formula & symmetry & functional & result \\
\hline
SrAg$_{2}$Zn$_{9}$ & R$\bar{3}$m, #166 & r²SCAN & shear elastic modulus 37.2 GPa; E 96.6 GPa; lateral contraction ratio ν 0.30; ρ 7.54 g/cm3; K 79.8 GPa; universal anisotropy index A^U 0.28 \\
K$_{2}$NpS$_{4}$ & I4/mmm, #139 & r2SCAN+rVV10 & K 3p electron count per atom (filled states) 6.0; band center ε_3p − E$_{VBM}$ of occupied K states -13.19 eV; Np 6d electron count per atom (filled states) 2.9; Np 5f electron count per atom (filled states) 4.0; band center ε_5f − E$_{VBM}$ of occupied Np states -1.43 eV; S 3p electron count per atom (filled states) 4.5 \\
Sr$_{2}$Ni$_{4}$BiSb$_{3}$ & P$\bar{4}$m2, #115 & r²SCAN & electric field gradient (EFG) V$_{zz}$ at strontium nuclei 1.44 ×10²¹ V/m²; η of the EFG at Sr 0.25; absolute value of eQV_zz/h at the strontium nucleus 10.6 MHz; frequency of the uppermost Sr NQR line 1.76 MHz; electric field gradient (EFG) V$_{zz}$ at bismuth nuclei -55.3 ×10²¹ V/m²; η of the EFG at Bi 0.00 \\
Ba$_{2}$AgF$_{8}$ & Immm, #71 & r²SCAN & Ag 4d electron count per atom (filled states) 8.9; band center ε_4d − E$_{VBM}$ of occupied Ag states -2.81 eV; Ba 5p electron count per atom (filled states) 5.9; band center ε_5p − E$_{VBM}$ of occupied Ba states -8.26 eV; F 2p electron count per atom (filled states) 5.6; band center ε_2p − E$_{VBM}$ of occupied F states -1.36 eV \\